Relaxed structures from a DFT study of these cases:
- N on As's site with added H near the interface of Al2O3 on As-terminated In0.5Ga0.5As(001)
- N on As's site near the interface of Al2O3 on As-terminated In0.5Ga0.5As(001)

They can include metastable forms and reference structures, such as a clean host or a free molecule. Learned potentials proposed many of the starting structures, and made any amorphous part.

A periodic cell (Al58As55Ga24H5In24NO81, charge +1), relaxed in r2SCAN:
248
Lattice="11.849 0 0 0 11.7451 0 -0.5169 -0.4714 31.2563" pbc="T T T"
As 0.934 0.738 0.236
As 7.943 2.075 0.241
As 4.145 4.72 0.217
As 8.128 7.75 0.268
As 10.674 4.868 0.417
H 5.254 5.747 0.389
As 0.698 6.53 0.507
As 3.482 9.363 0.642
As 9.614 9.712 0.644
In -0.024 2.775 1.559
In 5.812 8.736 1.552
Ga 2.668 11.483 1.605
Ga 8.536 0.022 1.748
In 5.739 2.962 1.693
Ga 2.645 5.735 1.916
Ga 9.026 5.964 1.872
In 11.711 8.636 1.892
As 4.125 1.321 3.021
As 10.104 1.409 3.11
As 7.413 4.44 3.122
As 4.211 7.213 3.191
As 7.271 10.188 3.215
As 1.438 4.129 3.304
As 1.421 10.153 3.316
As 10.159 7.309 3.528
In 5.679 -0.063 4.643
Ga 8.719 2.857 4.577
Ga 2.872 2.742 4.679
In 5.747 5.747 4.7
Ga 2.839 8.661 4.68
In 11.615 11.651 4.667
In 11.748 5.665 4.777
Ga 8.676 8.781 4.77
As 1.451 1.313 6.144
As 7.348 1.391 6.075
As 4.2 4.223 6.165
As 10.061 4.248 6.173
As 1.489 7.2 6.172
As 7.312 7.264 6.179
As 4.156 10.172 6.16
As 10.067 10.212 6.205
Ga 8.702 -0.041 7.584
In 5.782 2.78 7.644
In 11.716 2.799 7.616
Ga 2.837 5.721 7.597
Ga 8.709 5.783 7.588
In 11.709 8.693 7.597
Ga 2.791 11.605 7.636
In 5.749 8.736 7.67
As 4.175 1.317 9.126
As 10.091 1.35 9.082
As 1.493 4.264 9.086
As 7.356 4.312 9.076
As 4.16 7.191 9.083
As 10.082 7.241 9.069
As 1.44 10.144 9.114
As 7.347 10.275 9.09
Ga 8.72 2.837 10.488
In -0.137 5.746 10.481
Ga 2.801 8.637 10.547
Ga 8.746 8.809 10.479
In -0.157 -0.112 10.559
Ga 2.847 2.803 10.591
In 5.714 5.708 10.56
In 5.785 -0.065 10.673
As 7.296 7.331 11.893
As 1.404 1.399 12.029
As 10.156 4.192 11.982
As 1.407 7.172 12.015
As 4.214 10.056 12.007
As 7.396 1.506 12.101
As 4.228 4.224 12.149
As 10.1 10.191 12.051
Ga 9.016 6.056 12.947
Ga 2.821 -0.156 13.313
Ga 8.781 0.009 13.486
Ga 2.712 5.655 13.476
In -0.164 8.662 13.493
In 5.772 8.647 13.625
In -0.154 2.792 13.659
In 5.91 2.913 13.796
As 4.18 1.231 14.827
As 1.449 10.237 14.829
H 7.673 4.704 14.857
As 4.105 7.007 14.927
As 9.957 7.096 14.874
As 7.42 10.292 14.888
As 10.03 1.418 15.166
As 1.422 4.242 15.159
N 7.091 4.065 15.41
Ga 2.875 8.764 16.23
Ga 8.754 8.773 16.287
Ga 2.771 2.464 16.425
Ga 8.382 2.952 16.429
In 5.591 11.46 16.42
In 5.637 5.491 16.544
In 11.519 5.719 16.505
In -0.141 -0.23 16.605
As 0.739 7.935 17.459
As 6.631 7.851 17.464
H 8.43 0.364 17.719
As 2.083 0.526 17.776
As 7.247 1.309 17.818
As 4.544 3.424 17.786
As 4.667 9.448 17.833
As 10.618 9.426 17.882
As 9.898 4.49 18.214
H 1.054 7.662 18.916
Al 2.979 3.944 19.436
O 9.606 -0.258 19.724
O 1.372 4.66 19.725
Al -0.209 3.746 19.837
O 6.849 5.889 19.822
O -0.029 1.961 19.937
Al 6.901 7.838 19.892
Al 8.606 5.709 19.971
Al 1.544 1.055 20.065
O 6.926 9.62 20.14
Al 7.446 1.737 20.249
O 4.545 0.338 20.291
O 8.751 7.483 20.396
Al 10.389 1.041 20.492
O 9.12 2.326 20.514
O 3.792 5.165 20.537
Al 8.336 10.652 20.502
O 2.726 2.472 20.587
O 6.067 2.785 20.711
Al 5.647 10.826 20.667
Al 4.468 1.949 20.752
Al 5.445 5.751 20.874
O 7.145 0.147 20.993
Al 2.103 5.841 21.025
O 5.433 7.522 21.069
O 1.119 -0.118 21.27
O 2.617 7.516 21.397
O 11.116 3.876 21.564
O 8.711 4.954 21.597
O 0.365 6.392 21.585
Al 9.835 8.23 21.659
O -0.318 8.892 21.835
O 9.115 9.855 21.871
Al 9.318 3.323 22.009
Al 4.123 8.318 22.008
O 4.732 10.032 22.023
O 10.484 0.734 22.271
O 6.207 5.129 22.399
Al 1.068 7.852 22.383
Al 0.641 10.402 22.364
O 4.371 2.653 22.486
Al 6.144 3.329 22.46
O 1.961 4.758 22.482
O 7.769 2.543 22.624
Al 0.158 4.989 22.615
Al 2.693 3.214 22.797
Al 7.9 5.896 22.918
O 9.278 7.149 22.984
O 1.926 9.396 23.024
Al 9.719 10.832 23.217
Al 11.39 1.831 23.343
O 1.218 2.416 23.318
Al 4.779 10.969 23.591
O 5.872 0.743 23.731
O 10.084 2.999 23.663
O 4.09 7.71 23.71
O 11.398 10.724 23.813
O 8.459 0.014 24.006
Al 7.458 1.47 24.003
O 3.518 0.505 24.122
O 1.221 7.292 24.081
O 7.077 7.062 24.213
O 6.091 3.145 24.302
O 11.429 5.164 24.306
Al 4.621 1.928 24.44
O 8.29 4.845 24.377
O 6.125 10.009 24.378
O 9.047 9.43 24.521
O 3.208 3.294 24.624
Al 8.8 7.707 24.62
Al 2.569 8.559 24.561
Al 5.383 7.176 24.779
Al 9.94 4.293 24.895
O 3.755 9.956 24.852
O -0.065 1.386 25.024
Al 7.709 10.441 24.968
Al 6.663 4.61 25.111
Al 1.494 2.373 25.227
O 5.106 5.472 25.267
Al 0.805 6.074 25.314
Al -0.152 -0.308 25.401
Al 3.005 -0.311 25.677
O 7.882 1.654 25.797
Al 3.595 4.609 25.817
O 2.463 5.887 25.934
O 1.34 10.725 25.935
O 9.559 6.948 25.954
Al 5.312 9.836 25.998
O 0.957 3.674 26.246
O 2.442 1.289 26.286
O 4.928 1.957 26.261
O 5.321 8.076 26.313
O 2.225 8.422 26.32
O 9.845 3.443 26.438
O 10.292 0.008 26.479
Al 9.517 1.647 26.59
O 7.104 10.241 26.603
Al 6.545 2.308 26.767
O 6.807 4.073 26.756
O 0.287 6.691 26.898
O 4.406 11.101 26.879
Al 10.578 7.526 27.243
O 11.135 9.227 27.263
Al 1.127 9.536 27.344
Al 3.486 2.021 27.541
O 3.501 3.841 27.453
Al 2.132 6.964 27.475
Al 1.086 3.642 27.984
Al 5.199 7.599 28.047
Al 10.61 10.798 27.992
O 3.825 6.507 28.244
Al 9.68 3.69 28.289
Al 7.681 9.998 28.269
O 9.368 1.913 28.361
O 6.889 2 28.431
Al 6.747 4.828 28.353
O 6.582 6.563 28.433
O 8.4 8.445 28.373
O 0.449 11.111 28.378
O 1.84 2.116 28.619
Al 4.74 11.202 28.648
O 11.336 4.083 28.691
O 1.67 5.274 28.707
O 1.763 8.425 28.663
O 9.039 11.095 28.731
O 8.455 4.89 28.766
O 10.335 6.737 28.838
O 4.694 9.14 28.778
O 4.442 1.321 28.904
Al 3.606 4.876 28.979
O 6.535 11.154 29.02
Al 8.435 6.841 29.099
Al 7.993 0.789 29.208
O 5.413 4.077 29.218
O 2.961 11.02 29.178
Al 1.54 0.442 29.347
Al -0.102 5.709 29.368
Al 3.051 9.258 29.582
Al 5.66 2.336 29.703
H 9.526 9.437 30.472

A periodic cell (Al58As55Ga24H5In24NO81, net moment 1 μB), relaxed in r2SCAN:
248
Lattice="11.849 0 0 0 11.7451 0 -0.5169 -0.4714 31.2563" pbc="T T T"
As 0.915 0.706 0.217
As 4.125 4.686 0.215
As 7.949 2.049 0.265
As 8.097 7.71 0.258
As 10.612 4.776 0.408
H 5.234 5.701 0.444
As 0.634 6.449 0.52
As 3.442 9.309 0.632
As 9.578 9.666 0.657
In 11.774 2.706 1.581
In 5.759 8.683 1.575
Ga 2.617 11.42 1.613
In 5.698 2.894 1.703
Ga 8.502 11.708 1.768
Ga 2.595 5.669 1.919
Ga 8.972 5.891 1.862
In 11.658 8.56 1.907
As 4.073 1.258 3.02
As 10.06 1.336 3.132
As 7.355 4.373 3.133
As 4.151 7.149 3.199
As 7.224 10.13 3.226
As 1.388 4.067 3.31
As 1.361 10.089 3.316
As 10.097 7.231 3.525
Ga 8.659 2.777 4.596
Ga 2.815 2.673 4.691
In 5.673 5.672 4.715
Ga 2.768 8.594 4.693
In 5.619 11.619 4.655
In 11.553 11.564 4.696
In 11.68 5.589 4.791
Ga 8.614 8.694 4.784
As 1.388 1.244 6.143
As 7.29 1.305 6.098
As 4.124 4.154 6.183
As 9.988 4.169 6.176
As 1.409 7.137 6.178
As 7.249 7.177 6.183
As 4.083 10.111 6.155
As 9.999 10.119 6.222
In 11.643 2.719 7.62
Ga 2.736 5.65 7.619
Ga 8.629 5.682 7.619
In 11.618 8.592 7.643
Ga 2.719 11.539 7.649
Ga 8.625 11.586 7.628
In 5.733 2.725 7.659
In 5.677 8.666 7.652
As 4.106 1.267 9.11
As 10.024 1.264 9.077
As 1.348 4.226 9.1
As 7.287 4.234 9.124
As 4.093 7.127 9.057
As 9.994 7.123 9.104
As 1.361 10.068 9.115
As 7.28 10.12 9.125
Ga 8.694 2.746 10.533
Ga 2.752 2.776 10.542
Ga 2.735 8.558 10.533
In 5.714 -0.152 10.627
In 11.534 5.619 10.609
In 5.648 5.701 10.585
Ga 8.613 8.585 10.579
In 11.592 11.533 10.575
As 1.349 1.341 11.957
As 1.363 7.072 11.989
As 4.141 10.003 11.972
As 9.968 10.068 12.02
As 7.331 1.377 12.056
As 9.949 4.141 12.118
As 4.094 4.224 12.095
As 7.244 7.099 12.096
Ga 2.784 -0.162 13.256
In 11.553 8.501 13.386
Ga 8.701 -0.104 13.492
In -0.209 2.719 13.571
In 5.906 2.99 13.587
Ga 8.369 5.432 13.611
Ga 2.669 5.655 13.556
In 5.699 8.614 13.587
As 1.31 10.177 14.624
As 4.256 1.217 14.69
N 7.215 4.326 14.848
As 9.951 6.923 14.793
As 4.019 7.127 15.017
As 7.36 10.186 14.954
As 10.023 1.316 15.069
As 1.357 4.15 15.149
Ga 8.413 3.179 16.028
In 5.757 5.474 16.197
Ga 8.906 8.666 16.16
Ga 2.68 8.915 16.189
Ga 2.912 2.466 16.276
In 5.62 -0.204 16.446
In -0.203 11.384 16.411
In 11.471 5.667 16.535
As 7.176 7.432 17.413
As 0.7 7.912 17.426
H 8.513 0.618 17.548
As 2.036 0.501 17.719
As 7.298 1.524 17.658
As 4.603 3.52 17.665
H 8.251 6.412 17.774
As 10.62 9.408 17.833
As 3.699 10.386 17.889
As 9.995 4.476 18.353
H 1.091 7.707 18.876
Al 3.078 4.017 19.369
O 9.66 -0.188 19.666
O 1.47 4.702 19.748
O 0.071 1.982 19.893
Al -0.109 3.792 19.877
O 6.928 5.925 19.899
Al 6.962 7.861 19.872
Al 8.709 5.759 19.996
O 6.925 9.666 20.025
Al 1.641 1.067 20.056
Al 7.49 1.796 20.108
O 4.569 0.384 20.362
Al 10.441 1.108 20.439
O 2.817 2.489 20.409
O 8.785 7.551 20.427
Al 8.381 10.691 20.394
O 9.151 2.362 20.526
O 3.871 5.193 20.539
O 6.123 2.816 20.711
Al 5.705 10.891 20.671
Al 4.514 2.01 20.756
O 7.204 0.2 20.892
Al 5.506 5.797 20.899
Al 2.173 5.864 21.028
O 5.462 7.579 21.032
O 1.216 -0.08 21.281
O 2.663 7.546 21.393
O 11.234 3.813 21.639
O 8.806 4.997 21.64
O 0.415 6.405 21.596
Al 9.868 8.297 21.669
O -0.271 8.929 21.82
O 9.145 9.934 21.817
Al 9.361 3.344 22.025
Al 4.165 8.363 21.998
O 4.804 10.068 22.024
O 10.557 0.799 22.232
Al 0.698 10.435 22.35
O 6.261 5.17 22.429
Al 1.109 7.88 22.367
O 4.391 2.73 22.471
Al 6.196 3.365 22.458
O 2.04 4.832 22.524
Al 0.222 5.017 22.641
O 7.818 2.611 22.666
Al 2.778 3.326 22.923
Al 7.963 5.934 22.935
O 9.333 7.203 22.996
O 1.983 9.427 23.007
Al 9.768 10.941 23.138
Al -0.386 1.92 23.299
O 1.305 2.487 23.35
Al 4.827 11.017 23.584
O 5.919 0.796 23.712
O 10.12 3.026 23.696
O 4.141 7.746 23.702
O 11.429 10.755 23.774
O 8.514 0.073 23.989
Al 7.505 1.521 24.012
O 3.573 0.549 24.141
O 1.257 7.346 24.077
O 7.125 7.117 24.212
O 6.116 3.184 24.313
O -0.371 5.196 24.33
O 8.332 4.893 24.412
O 6.177 10.073 24.377
Al 4.681 1.958 24.473
O 9.096 9.479 24.497
Al 8.847 7.763 24.622
Al 2.616 8.601 24.551
O 3.288 3.337 24.685
Al 5.435 7.22 24.777
O 3.805 9.993 24.842
Al 9.981 4.323 24.916
O -0.007 1.399 24.973
Al 7.773 10.491 24.952
Al 6.701 4.641 25.124
Al 1.524 2.376 25.258
O 5.152 5.522 25.291
Al 0.83 6.15 25.316
Al -0.122 -0.286 25.364
Al 3.049 -0.288 25.681
O 7.917 1.677 25.814
Al 3.648 4.662 25.863
O 2.478 5.906 25.942
O 1.373 10.745 25.904
O 9.602 7.001 25.957
Al 5.371 9.878 25.992
O 2.486 1.302 26.311
O 4.979 1.965 26.286
O 0.987 3.657 26.285
O 5.365 8.121 26.313
O 2.273 8.449 26.311
O 10.349 0.056 26.475
O 9.88 3.474 26.462
Al 9.554 1.682 26.602
O 7.168 10.276 26.591
Al 6.588 2.329 26.797
O 6.83 4.093 26.769
O 0.317 6.744 26.907
O 4.443 11.113 26.89
Al 10.599 7.574 27.261
O 11.173 9.27 27.265
Al 1.167 9.566 27.328
O 3.549 3.867 27.479
Al 2.164 6.994 27.481
Al 3.528 2.044 27.564
Al 1.122 3.658 28.014
Al 5.231 7.63 28.044
Al 10.668 10.847 27.991
O 3.861 6.529 28.237
Al 9.716 3.711 28.324
Al 7.74 10.02 28.256
O 9.409 1.932 28.376
Al 6.777 4.855 28.362
O 6.614 6.592 28.416
O 8.453 8.461 28.362
O 0.515 11.145 28.357
O 6.934 2.031 28.461
O 1.89 2.139 28.65
O -0.475 4.107 28.713
O 1.702 5.31 28.711
O 1.799 8.459 28.652
O 9.092 11.118 28.729
Al 4.784 11.217 28.659
O 8.487 4.922 28.763
O 10.37 6.762 28.846
O 4.728 9.16 28.794
O 4.491 1.34 28.915
Al 3.644 4.903 29.002
O 6.584 11.165 29.009
Al 8.465 6.86 29.104
Al 8.032 0.802 29.228
O 5.454 4.109 29.245
O 3.012 11.045 29.208
Al 1.584 0.46 29.368
Al -0.063 5.739 29.368
Al 3.081 9.278 29.594
Al 5.696 2.362 29.732
H 9.495 9.411 30.489

A periodic cell (Al58As55Ga24H5In24NO81, net moment 1 μB), relaxed in r2SCAN:
248
Lattice="11.849 0 0 0 11.7451 0 -0.5169 -0.4714 31.2563" pbc="T T T"
As 0.949 0.73 0.232
As 7.944 2.065 0.239
As 4.141 4.698 0.201
As 8.126 7.724 0.267
As 10.651 4.81 0.406
H 5.247 5.723 0.4
As 0.671 6.482 0.5
As 3.483 9.343 0.632
As 9.61 9.685 0.649
In 11.814 2.739 1.579
In 5.802 8.706 1.565
Ga 2.663 11.452 1.614
In 5.734 2.929 1.693
Ga 8.53 -0.011 1.753
Ga 2.631 5.695 1.908
Ga 9.017 5.916 1.871
In 11.702 8.59 1.898
As 4.125 1.286 3.027
As 10.097 1.362 3.124
As 7.403 4.393 3.137
As 4.195 7.172 3.193
As 7.268 10.152 3.225
As 1.433 4.096 3.313
As 1.41 10.113 3.319
As 10.15 7.26 3.528
Ga 8.711 2.799 4.603
Ga 2.869 2.704 4.69
In 5.728 5.701 4.708
Ga 2.823 8.618 4.695
In 5.675 11.645 4.659
In 11.602 11.597 4.689
In 11.737 5.622 4.797
Ga 8.665 8.723 4.785
As 1.447 1.269 6.145
As 7.352 1.318 6.113
As 4.193 4.177 6.186
As 10.053 4.195 6.186
As 1.475 7.157 6.194
As 7.303 7.202 6.188
As 4.151 10.128 6.165
As 10.06 10.144 6.223
In 11.718 2.752 7.631
Ga 2.821 5.674 7.629
Ga 8.692 5.714 7.619
In 11.685 8.626 7.647
Ga 2.785 11.562 7.646
Ga 8.693 11.599 7.642
In 5.797 2.744 7.664
In 5.74 8.682 7.678
As 4.18 1.276 9.12
As 10.101 1.282 9.08
As 1.457 4.239 9.116
As 7.354 4.261 9.123
As 4.152 7.154 9.1
As 10.058 7.158 9.108
As 1.438 10.093 9.123
As 7.362 10.121 9.155
Ga 8.763 2.769 10.513
Ga 2.853 2.782 10.578
In 5.731 5.722 10.603
In 11.655 5.682 10.567
Ga 2.79 8.594 10.581
Ga 8.701 8.6 10.632
In -0.161 11.57 10.577
In 5.768 11.578 10.638
As 1.454 1.338 11.995
As 7.407 1.378 12.026
As 10.137 4.127 12.04
As 1.385 7.136 12.042
As 4.218 10.004 12.037
As 10.103 10.097 12.049
As 4.198 4.238 12.137
As 7.349 7.072 12.138
Ga 2.865 -0.159 13.34
Ga 8.789 -0.083 13.454
Ga 8.671 5.414 13.52
Ga 2.696 5.659 13.54
In -0.202 8.588 13.549
In -0.079 2.751 13.589
In 5.995 2.918 13.608
In 5.779 8.573 13.645
N 7.685 4.085 14.718
As 4.231 1.31 14.798
As 1.402 10.276 14.821
As 9.922 7.03 14.9
As 7.432 10.246 14.894
As 3.959 7.156 14.999
As 10.158 1.304 15.063
As 1.397 4.238 15.178
H 7.104 4.71 15.307
Ga 8.622 2.965 16.08
Ga 8.765 8.729 16.322
Ga 2.824 8.939 16.318
In 5.684 -0.173 16.374
Ga 2.793 2.506 16.424
In 11.536 5.787 16.545
In -0.119 -0.232 16.641
In 5.39 5.76 16.697
As 0.751 8 17.531
As 6.537 8.014 17.542
H 8.511 0.564 17.617
As 7.338 1.528 17.65
As 2.098 0.583 17.794
As 4.536 3.477 17.828
As 10.61 9.452 17.926
As 4.671 9.689 17.892
As 9.94 4.525 18.226
H 1.061 7.721 18.988
Al 2.967 3.985 19.461
O 9.578 -0.194 19.701
O 1.374 4.709 19.745
Al -0.206 3.79 19.842
O 6.864 5.931 19.83
O -0.022 1.999 19.948
Al 6.901 7.878 19.926
Al 8.625 5.747 19.962
Al 1.554 1.098 20.089
Al 7.457 1.819 20.113
O 6.92 9.648 20.205
O 4.474 0.413 20.307
O 8.754 7.524 20.4
Al 10.381 1.089 20.476
O 9.118 2.377 20.502
Al 8.308 10.717 20.487
O 3.796 5.201 20.561
Al 5.583 10.866 20.569
Al 4.488 2.038 20.712
O 2.697 2.542 20.69
O 6.103 2.853 20.683
O 7.093 0.233 20.834
Al 5.458 5.778 20.879
Al 2.106 5.883 21.043
O 5.433 7.546 21.089
O 1.12 -0.085 21.277
O 2.612 7.56 21.403
O 11.127 3.898 21.578
O 8.729 4.995 21.596
O 0.366 6.428 21.601
Al 9.826 8.29 21.652
O -0.322 8.932 21.841
O 9.117 9.926 21.854
Al 9.322 3.357 22.005
Al 4.125 8.359 22.002
O 4.713 10.079 21.988
O 10.479 0.777 22.258
Al 6.175 3.36 22.445
O 6.229 5.163 22.406
Al 1.061 7.889 22.391
Al 0.641 10.437 22.366
O 4.413 2.702 22.471
O 1.966 4.791 22.493
O 7.79 2.587 22.64
Al 0.166 5.018 22.62
Al 2.695 3.215 22.699
Al 7.916 5.934 22.913
O 9.28 7.2 22.979
O 1.919 9.431 23.033
Al 9.727 10.898 23.197
Al 11.398 1.87 23.327
O 1.227 2.442 23.296
Al 4.785 11.011 23.555
O 5.882 0.777 23.722
O 10.091 3.03 23.666
O 4.092 7.748 23.707
O 11.399 10.774 23.808
O 8.46 0.058 23.996
Al 7.46 1.516 24.006
O 3.524 0.544 24.099
O 1.224 7.327 24.089
O 7.085 7.098 24.216
O 6.11 3.174 24.302
O 11.433 5.197 24.311
Al 4.626 1.972 24.412
O 8.305 4.888 24.379
O 6.126 10.041 24.351
O 9.053 9.472 24.509
O 3.215 3.319 24.596
Al 8.806 7.751 24.616
Al 2.575 8.595 24.556
Al 5.387 7.208 24.768
O 3.761 9.996 24.834
Al 9.948 4.32 24.892
Al 7.709 10.477 24.943
O -0.05 1.432 25.013
Al 6.672 4.647 25.098
Al 1.52 2.417 25.192
O 5.111 5.503 25.254
Al 0.816 6.096 25.314
Al -0.138 -0.26 25.393
Al 3.013 -0.272 25.655
O 7.891 1.683 25.802
Al 3.598 4.632 25.789
O 2.479 5.923 25.929
O 1.348 10.761 25.926
O 9.568 6.998 25.953
Al 5.313 9.871 25.972
O 4.935 1.987 26.245
O 0.979 3.714 26.226
O 2.448 1.325 26.269
O 5.323 8.112 26.302
O 2.239 8.46 26.317
O 9.853 3.475 26.44
O 10.31 0.049 26.476
Al 9.525 1.682 26.587
O 7.108 10.27 26.581
O 6.813 4.109 26.745
Al 6.548 2.344 26.759
O 0.301 6.72 26.9
O 4.408 11.13 26.866
Al 10.593 7.56 27.238
O 11.148 9.26 27.264
Al 1.141 9.573 27.337
O 3.51 3.871 27.436
Al 3.498 2.05 27.52
Al 2.15 7 27.465
Al 1.103 3.67 27.966
Al 5.209 7.633 28.035
Al 10.624 10.834 27.985
O 3.837 6.541 28.241
Al 7.688 10.03 28.247
Al 9.69 3.719 28.293
Al 6.755 4.859 28.341
O 9.377 1.943 28.36
O 6.896 2.04 28.426
O 6.591 6.595 28.416
O 8.401 8.477 28.376
O 0.464 11.146 28.37
O 1.848 2.144 28.608
Al 4.748 11.231 28.632
O 11.352 4.116 28.673
O 1.687 5.301 28.696
O 1.774 8.458 28.657
O 9.047 11.124 28.717
O 8.464 4.923 28.756
O 10.345 6.768 28.832
O 4.706 9.172 28.772
O 4.45 1.352 28.887
Al 3.617 4.902 28.964
O 6.544 11.188 28.996
Al 8.441 6.869 29.092
Al 7.997 0.817 29.197
O 5.42 4.111 29.209
O 2.976 11.047 29.181
Al 1.555 0.471 29.344
Al -0.081 5.741 29.343
Al 3.064 9.284 29.58
Al 5.661 2.367 29.698
H 9.519 9.418 30.476

A periodic cell (Al58As55Ga24H5In24NO81, net moment 1 μB), relaxed in r2SCAN:
248
Lattice="11.849 0 0 0 11.7451 0 -0.5169 -0.4714 31.2563" pbc="T T T"
As 0.921 0.699 0.218
As 4.126 4.676 0.208
As 7.957 2.051 0.267
As 8.106 7.707 0.256
As 10.616 4.766 0.398
H 5.234 5.691 0.444
As 0.635 6.441 0.51
As 3.45 9.304 0.63
As 9.59 9.662 0.65
In 11.781 2.7 1.572
In 5.771 8.676 1.56
Ga 2.626 11.413 1.607
In 5.704 2.885 1.688
Ga 8.51 11.703 1.752
Ga 2.598 5.66 1.906
Ga 8.98 5.88 1.853
In 11.667 8.55 1.898
As 4.086 1.247 3.01
As 10.07 1.325 3.117
As 7.365 4.359 3.118
As 4.161 7.136 3.179
As 7.237 10.12 3.21
As 1.398 4.057 3.299
As 1.373 10.076 3.306
As 10.106 7.219 3.515
Ga 8.669 2.762 4.577
In 5.634 11.605 4.639
Ga 2.827 2.661 4.673
In 5.684 5.657 4.689
Ga 2.785 8.579 4.674
In 11.563 11.553 4.676
In 11.692 5.578 4.777
Ga 8.623 8.682 4.767
As 1.405 1.227 6.121
As 7.308 1.285 6.081
As 4.106 10.088 6.136
As 4.145 4.137 6.162
As 10.003 4.15 6.155
As 1.43 7.119 6.16
As 7.256 7.159 6.16
As 10.016 10.102 6.199
In 5.747 2.701 7.634
In 11.661 2.702 7.595
Ga 2.763 5.632 7.595
Ga 8.64 5.664 7.583
In 5.69 8.637 7.641
In 11.641 8.581 7.615
Ga 2.738 11.516 7.617
Ga 8.645 11.563 7.605
As 10.053 1.234 9.049
As 4.124 1.233 9.079
As 1.386 4.2 9.067
As 7.298 4.218 9.091
As 4.094 7.115 9.056
As 10.01 7.105 9.055
As 1.388 10.051 9.09
As 7.31 10.086 9.1
Ga 2.773 2.737 10.514
Ga 8.705 2.719 10.473
In 11.583 5.628 10.533
Ga 2.735 8.548 10.542
In 5.658 5.676 10.558
Ga 8.656 8.562 10.551
In 5.718 11.537 10.587
In 11.637 11.519 10.552
As 1.396 1.303 11.957
As 7.359 1.314 11.977
As 10.055 4.085 12.005
As 1.324 7.085 11.992
As 7.281 7.069 12.047
As 4.16 9.975 11.986
As 10.047 10.021 11.992
As 4.105 4.183 12.06
Ga 2.819 -0.187 13.301
Ga 8.76 -0.147 13.397
Ga 8.537 5.394 13.421
In 5.898 2.861 13.5
Ga 2.606 5.579 13.477
In 11.585 8.522 13.505
In -0.176 2.681 13.551
In 5.762 8.588 13.577
N 7.453 4.119 14.555
As 4.2 1.258 14.77
As 9.857 6.942 14.843
As 1.346 10.233 14.753
As 3.896 7.15 14.858
As 7.381 10.227 14.877
As 10.045 1.25 15.003
As 1.3 4.198 15.124
H 6.9 4.751 15.143
Ga 8.577 3.102 15.973
Ga 8.771 8.694 16.218
Ga 2.734 2.501 16.335
Ga 2.775 8.924 16.253
In 5.668 -0.172 16.415
In 11.445 5.729 16.547
In -0.17 -0.238 16.55
In 4.984 5.982 16.876
As 0.707 7.965 17.459
As 6.515 7.997 17.541
H 8.498 0.622 17.582
As 7.314 1.572 17.632
As 2.062 0.564 17.719
As 4.52 3.571 17.668
As 10.574 9.432 17.843
As 4.604 9.638 17.856
As 9.981 4.544 18.361
H 1.016 7.7 18.919
Al 3.046 3.993 19.445
O 9.644 -0.157 19.696
O 1.458 4.72 19.779
Al -0.144 3.845 19.903
O 6.936 5.955 19.865
Al 6.946 7.893 19.934
Al 1.581 1.107 20.026
O 0.023 2.043 19.952
Al 8.711 5.79 20.017
Al 7.466 1.837 20.097
O 6.968 9.676 20.168
O 4.534 0.379 20.315
O 8.784 7.577 20.433
Al 10.414 1.147 20.468
O 9.123 2.403 20.532
O 2.796 2.506 20.513
Al 8.37 10.743 20.46
O 3.87 5.205 20.557
Al 5.669 10.879 20.627
O 6.081 2.831 20.713
Al 4.494 1.975 20.812
O 7.159 0.249 20.866
Al 5.52 5.799 20.896
Al 2.171 5.887 21.052
O 5.481 7.568 21.105
O 1.17 -0.058 21.253
O 2.664 7.569 21.406
O 0.418 6.43 21.613
O 11.203 3.863 21.666
O 8.787 5.024 21.653
Al 9.861 8.328 21.681
O -0.275 8.95 21.827
O 9.161 9.971 21.854
Al 9.344 3.373 22.042
Al 4.168 8.375 22.017
O 4.779 10.088 22.022
O 10.522 0.837 22.261
Al 0.69 10.462 22.344
O 6.26 5.175 22.428
Al 1.105 7.908 22.38
O 4.395 2.713 22.512
Al 6.188 3.375 22.467
O 2.033 4.842 22.539
O 7.805 2.623 22.671
Al 0.217 5.047 22.661
Al 2.757 3.314 22.896
Al 7.95 5.959 22.949
O 9.321 7.23 23.004
O 1.97 9.455 23.018
Al 9.774 10.98 23.165
Al 11.44 1.948 23.323
O 1.285 2.494 23.356
Al 4.824 11.027 23.584
O 5.915 0.804 23.729
O 10.098 3.054 23.718
O 4.126 7.764 23.722
O 11.435 10.792 23.782
O 8.502 0.09 24.008
Al 7.495 1.54 24.026
O 3.564 0.561 24.14
O 1.248 7.369 24.09
O 7.116 7.135 24.224
O 6.114 3.196 24.325
O -0.377 5.22 24.348
O 8.321 4.916 24.423
O 6.17 10.076 24.378
Al 4.67 1.974 24.47
O 9.097 9.496 24.531
Al 8.842 7.781 24.635
Al 2.607 8.624 24.559
O 3.268 3.348 24.68
Al 5.424 7.236 24.786
O 3.799 10.011 24.85
Al 9.97 4.356 24.934
O -0.026 1.434 25.001
Al 7.762 10.502 24.959
Al 6.692 4.657 25.131
Al 1.522 2.402 25.26
O 5.141 5.535 25.291
Al 0.828 6.169 25.33
Al -0.12 -0.257 25.377
Al 3.044 -0.27 25.682
O 7.916 1.7 25.824
Al 3.635 4.672 25.856
O 1.37 10.764 25.912
O 2.477 5.928 25.95
O 9.602 7.005 25.963
Al 5.361 9.893 25.996
O 2.479 1.321 26.312
O 4.972 1.98 26.288
O 0.989 3.684 26.29
O 5.358 8.136 26.321
O 2.267 8.469 26.321
O 10.343 0.07 26.483
O 9.874 3.499 26.476
Al 9.556 1.704 26.604
O 7.153 10.294 26.597
Al 6.582 2.347 26.8
O 6.822 4.112 26.776
O 0.316 6.757 26.926
O 4.436 11.131 26.895
Al 10.595 7.589 27.266
O 11.169 9.283 27.273
Al 1.162 9.584 27.336
O 3.548 3.882 27.477
Al 2.168 7.014 27.487
Al 3.527 2.059 27.562
Al 1.122 3.672 28.018
Al 10.662 10.861 27.994
Al 5.231 7.647 28.051
O 3.86 6.548 28.249
Al 9.714 3.726 28.335
Al 7.732 10.036 28.258
O 9.408 1.946 28.381
Al 6.775 4.87 28.367
O 6.612 6.607 28.421
O 8.445 8.476 28.363
O 0.51 11.16 28.362
O 6.93 2.05 28.465
O 1.887 2.153 28.653
O -0.475 4.125 28.714
O 1.706 5.322 28.716
O 1.796 8.475 28.66
O 9.087 11.13 28.734
Al 4.781 11.234 28.661
O 8.484 4.937 28.77
O 4.728 9.178 28.799
O 4.487 1.356 28.917
O 10.364 6.779 28.851
Al 3.642 4.917 29
O 6.58 11.184 29.014
Al 8.46 6.874 29.103
Al 8.03 0.817 29.225
O 5.451 4.125 29.249
O 3.01 11.059 29.215
Al 1.583 0.473 29.369
Al -0.059 5.76 29.353
Al 3.082 9.292 29.596
Al 5.69 2.378 29.733
H 9.506 9.401 30.48
